DFT results

transition-state theory on PBEsol with r²SCAN+rVV10's prefactor predicts that one adsorbed Nb atom on an Ta(110) substrate (remark: the same calculation in r2SCAN+rVV10 missed its lab check on barriers; functionals disagree on its spin) has a rate per path of hopping in the easiest direction (25 °C) of 78000 s⁻¹, a rate per path of hopping in the easiest direction (100 °C) of 2.5e+06 s⁻¹, a rate per path of hopping in the easiest direction (250 °C) of 1.3e+08 s⁻¹ and a rate per path of hopping in the easiest direction (400 °C) of 1.2e+09 s⁻¹. transition-state theory on r²SCAN+rVV10 gives a single Cu adatom on Al(111) with Zr in a quarter of its top layer (remark: not checked against measurements; the adatom is metastable, as it's lower once it enters or rearranges the surface; the added element's arrangement is assumed) a rate per path of hopping in the easiest direction (25 °C) of 1.1e+10 s⁻¹, a rate per path of hopping in the easiest direction (100 °C) of 3.5e+10 s⁻¹ and a rate per path of hopping in the easiest direction (250 °C) of 1.3e+11 s⁻¹. transition-state theory on RPBE with r²SCAN+rVV10's prefactor predicts that a single Pt adatom on Ir(111) under 3% of biaxial compression (remark: not checked against measurements) has a rate per path of hopping in the easiest direction (25 °C) of 1.1e+08 s⁻¹, a rate per path of hopping in the easiest direction (100 °C) of 7.9e+08 s⁻¹, a rate per path of hopping in the easiest direction (250 °C) of 7.1e+09 s⁻¹ and a rate per path of hopping in the easiest direction (400 °C) of 2.4e+10 s⁻¹. transition-state theory on PBEsol with r²SCAN+rVV10's prefactor gives a single Os adatom on bare MgO(100) (remark: the same calculation in r2SCAN+rVV10 missed its lab check on barriers; assumes that the spin changes freely along the path; functionals disagree on its spin) a rate per path of hopping in the easiest direction (25 °C) of 8.9 s⁻¹, a rate per path of hopping in the easiest direction (100 °C) of 1400 s⁻¹, a rate per path of hopping in the easiest direction (250 °C) of 430000 s⁻¹ and a rate per path of hopping in the easiest direction (400 °C) of 1e+07 s⁻¹. transition-state theory on RPBE with r²SCAN+rVV10's prefactor predicts that a single Cl adatom on Ag(110) (remark: the same calculation in r2SCAN+rVV10 missed its lab check on barriers) has a rate per path of hopping in the easiest direction (25 °C) of 8.4e+08 s⁻¹, a rate per path of hopping in the easiest direction (100 °C) of 2.6e+09 s⁻¹ and a rate per path of hopping in the easiest direction (250 °C) of 9.2e+09 s⁻¹. transition-state theory on RPBE with PBEsol's prefactor predicts that an adsorbed Ti monomer on compressively strained Rh(111) (1.5%, biaxial) (remark: not checked against measurements) has a rate per path of hopping in the easiest direction (25 °C) of 8.8e+07 s⁻¹, a rate per path of hopping in the easiest direction (100 °C) of 7.2e+08 s⁻¹, a rate per path of hopping in the easiest direction (250 °C) of 7.8e+09 s⁻¹ and a rate per path of hopping in the easiest direction (400 °C) of 2.9e+10 s⁻¹. transition-state theory on PBEsol with r²SCAN+rVV10's prefactor gives a single Co adatom on Au(111) under 1.5% of biaxial compression (remark: not checked against measurements) a rate per path of hopping in the easiest direction (25 °C) of 2.9e+10 s⁻¹ and a rate per path of hopping in the easiest direction (100 °C) of 7.3e+10 s⁻¹. transition-state theory on r²SCAN+rVV10 predicts that an isolated Os atom adsorbed on the basal plane of single-layer 1T-HfS2 (remark: this method missed its lab check on barriers; assumes that the spin changes freely along the path; the prefactor is assumed, and may be tenfold off) has a rate per path of hopping in the easiest direction (25 °C) of 0.028 s⁻¹, a rate per path of hopping in the easiest direction (100 °C) of 27 s⁻¹, a rate per path of hopping in the easiest direction (250 °C) of 72000 s⁻¹ and a rate per path of hopping in the easiest direction (400 °C) of 6.2e+06 s⁻¹. transition-state theory on rev-vdW-DF2 with r²SCAN+rVV10's prefactor predicts that a Na monomer on bare AlN(10-10) (remark: the same calculation in r2SCAN+rVV10 missed its lab check on barriers; only a scale, as the barrier is under 3 kT) has a rate per path of hopping in the easiest direction (25 °C) of 4.1e+11 s⁻¹, a rate per path of hopping in the easiest direction (100 °C) of 5.8e+11 s⁻¹, a rate per path of hopping in the easiest direction (250 °C) of 8.5e+11 s⁻¹ and a rate per path of hopping in the easiest direction (400 °C) of 1.1e+12 s⁻¹. transition-state theory on RPBE with r²SCAN+rVV10's prefactor gives one adsorbed F atom on an Zn(0001) substrate (remark: the same calculation in r2SCAN+rVV10 missed its lab check on barriers) a rate per path of hopping in the easiest direction (25 °C) of 1.2e+11 s⁻¹. transition-state theory on PBEsol predicts that a single Al adatom on Ti(0001) under 1.5% of biaxial compression (remark: not checked against measurements; the program warned about an electronic state; only a scale, as the barrier is under 3 kT) has a rate per path of hopping in the easiest direction (25 °C) of 1.2e+12 s⁻¹, a rate per path of hopping in the easiest direction (100 °C) of 1.5e+12 s⁻¹, a rate per path of hopping in the easiest direction (250 °C) of 2e+12 s⁻¹ and a rate per path of hopping in the easiest direction (400 °C) of 2.3e+12 s⁻¹. transition-state theory on r²SCAN+rVV10 with PBEsol's prefactor predicts that a single Pt adatom on Pt(111) at +3% biaxial strain (remark: not checked against measurements; the slab's magnetism may be an artefact) has a rate per path of hopping in the easiest direction (25 °C) of 13000 s⁻¹, a rate per path of hopping in the easiest direction (100 °C) of 590000 s⁻¹, a rate per path of hopping in the easiest direction (250 °C) of 4.7e+07 s⁻¹ and a rate per path of hopping in the easiest direction (400 °C) of 5.4e+08 s⁻¹. transition-state theory on PBEsol with r²SCAN+rVV10's prefactor predicts that one adsorbed Au atom on an Cu(110) substrate (remark: the same calculation in r2SCAN+rVV10 missed its lab check on barriers) has a rate per path of hopping in the easiest direction (25 °C) of 130000 s⁻¹, a rate per path of hopping in the easiest direction (100 °C) of 3.5e+06 s⁻¹, a rate per path of hopping in the easiest direction (250 °C) of 1.4e+08 s⁻¹ and a rate per path of hopping in the easiest direction (400 °C) of 1.1e+09 s⁻¹. transition-state theory on rev-vdW-DF2 with r²SCAN+rVV10's prefactor gives a single Pt adatom on monolayer WS2 under 3% of biaxial tension (remark: the same calculation in r2SCAN+rVV10 missed its lab check on barriers) a rate per path of hopping in the easiest direction (25 °C) of 59 s⁻¹, a rate per path of hopping in the easiest direction (100 °C) of 9400 s⁻¹, a rate per path of hopping in the easiest direction (250 °C) of 3e+06 s⁻¹ and a rate per path of hopping in the easiest direction (400 °C) of 7.4e+07 s⁻¹. transition-state theory on r²SCAN+rVV10 with PBEsol's prefactor predicts that one adsorbed Ge atom on an Pd(111) substrate (remark: this method missed its lab check on barriers; the slab's magnetism may be an artefact) has a rate per path of hopping in the easiest direction (25 °C) of 4.8e+08 s⁻¹, a rate per path of hopping in the easiest direction (100 °C) of 2.8e+09 s⁻¹, a rate per path of hopping in the easiest direction (250 °C) of 2e+10 s⁻¹ and a rate per path of hopping in the easiest direction (400 °C) of 6e+10 s⁻¹. transition-state theory on rev-vdW-DF2 gives a Sb monomer on bare RuAl(110) (remark: the same calculation in r2SCAN+rVV10 missed its lab check on barriers) a rate per path of hopping in the easiest direction (25 °C) of 9.7 s⁻¹, a rate per path of hopping in the easiest direction (100 °C) of 1900 s⁻¹, a rate per path of hopping in the easiest direction (250 °C) of 740000 s⁻¹ and a rate per path of hopping in the easiest direction (400 °C) of 2.1e+07 s⁻¹.